Computed values

DFT-HSE06 predicts that HgMg3Te2Se2 [Amm2] has a computed band gap of 1.67 eV. DD-PBE0 gives tetragonal ordered Ga₀.₂Al₀.₈N [I4̄, tetragonal] a computed band gap of 5.14 eV. B3PW91 gives cubic ZrMnCoGe [F4̄3m, cubic] a computed band gap of 1.48 eV. DFT-HSE06 gives orthorhombic KCuCdS₂ [Cmme, orthorhombic] a computed band gap of 2.95 eV. HISS gives triclinic As₄O₂Se₃S [P1, triclinic] a computed band gap of 1.20 eV. DFT-HSE06 predicts that cubic TiAuIn [F4̄3m, cubic] (+2% (001) biaxial strain) has a computed band gap of 0.61 eV. DFT-HSE06 gives tetragonal Ag₂CuPS₄ [I4̄, tetragonal] a computed band gap of 2.38 eV. Experiment gives unstrained MoAs2 (C2/m) a band gap of 0 eV (a metal, no gap). DFT-HSE06 gives monoclinic MoAs₂ [C2/m, monoclinic] (applied [001]–[010] shear of +2.25%) a computed band gap of 0.00 eV.